Calculated properties

Task: estimate the PBEsol result for Si: the Si(001) surface with 3 Cl added and 2 Si removed, structure f3aed0.
Answer: relative energy (starting structure = 0) 0.22 eV